DFT results

formula; space group; theory; result
B1 Cu1 O3; R3̄c, no. 167; r²SCAN; bulk modulus B_0 183 GPa
O6 Ru2 Ti1; C2/m, no. 12; r²SCAN; formation energy per atom -1.80 eV atom⁻¹
Hf2 O5 Ti1; P2₁/c, no. 14; r2SCAN+U; total magnetic moment per atom 0.00 μ_B/atom
Rh4 Sn1 Zn3; R3̄m, no. 166; r²SCAN; formation energy per atom -0.52 eV atom⁻¹
ThZr5Ni2; Amm2; r²SCAN; volume 21.0 Å^3/atom
rock salt YAs; -; GGA-PBEsol; total magnetic moment per atom 0.00 μ_B/atom
Ga1 Sb3 Sn1 Zn1; P2₁, no. 4; r2SCAN+rVV10; "mass density 5.68 g/cm^3; formation energy with respect to competing phases 16 meV/atom; crystal binding energy relative to isolated atoms 2.87 eV atom⁻¹"
Cu1 O5 Se2; C2/c, no. 15; r2SCAN+U+rVV10; total magnetic moment per atom 0.00 μ_B/atom